ZrN/HfO2 (1.8 nm)/SiO2 (0.7 nm) gate stack with 1 Zr in the cap plane, 3 vacancies in the oxygen plane, 4 vacancies in the contact plane and 2 C in the second plane / PBEsol interface line-up with HSE06 oxide band edges / effective metal work function 4.57 eV